First-principles data

compound  symmetry  theory  result
cesium vanadium telluride (Cs4VTe4)  P42/nmc, tetragonal  r2SCAN+rVV10  volume 48.3 A^3/atom
MgHg(SeO4)2  C2/m  r2SCAN  heat of formation -1.09 eV atom⁻¹